First-principles data

rigid-ion Morse (force field) run on Li2MgZrO4 [No. 119], +1.6% uniaxial strain along [001] finished: minimum optical phonon frequency ω_min at the Γ point (imaginary modes negative) = -150.9 cm^-1
MACE-MPA-0 (machine-learned potential) run on Nb3InN4 [No. 221] finished: minimum optical phonon frequency ω_min at the Γ point (imaginary modes negative) = -151.6 cm^-1
optB86b-vdW run on WSe2, ultrathin sheet finished: minimum optical phonon frequency ω_min at the Γ point (imaginary modes negative) = 169.6 cm^-1
MEAM (force field) run on Mn2FeNi [No. 123] finished: minimum optical phonon frequency ω_min at the Γ point (imaginary modes negative) = 102.3 cm^-1
PET-OMat-S (machine-learned potential) run on SrHfH6 [No. 166] finished: minimum optical phonon frequency ω_min at the Γ point (imaginary modes negative) = -544.9 cm^-1
DFT-PBE run on SnP3 [No. 166], +3% uniaxial strain along [0001] finished: minimum optical phonon frequency ω_min at the Γ point (imaginary modes negative) = 72.35 cm^-1
DFT-PBEsol run on LiPbSi [No. 194], on the lattice of LiPbGe finished: minimum optical phonon frequency ω_min at the Γ point (imaginary modes negative) = 33.44 cm^-1
Stillinger-Weber (force field) run on Cd6S5Se [No. 115] finished: minimum optical phonon frequency ω_min at the Γ point (imaginary modes negative) = 54.84 cm^-1
PET-MAD-S 1.6 (machine-learned potential) run on Zn4CdSeTe4 [No. 99] finished: minimum optical phonon frequency ω_min at the Γ point (imaginary modes negative) = -49.16 cm^-1
PET-OMat-S (machine-learned potential) run on 4H-SiC, +1.5% biaxial strain in the (0001) plane, other dimensions held finished: minimum optical phonon frequency ω_min at the Γ point (imaginary modes negative) = 191.9 cm^-1
SevenNet-0 (machine-learned potential) run on TiW [Pm-3m], -2.4% uniaxial strain along [111] finished: minimum optical phonon frequency ω_min at the Γ point (imaginary modes negative) = 161.8 cm^-1
SevenNet-0 (machine-learned potential) run on tetragonal BaTiO3 [P4mm], +1.5% biaxial strain in the (100) plane finished: minimum optical phonon frequency ω_min at the Γ point (imaginary modes negative) = -185.8 cm^-1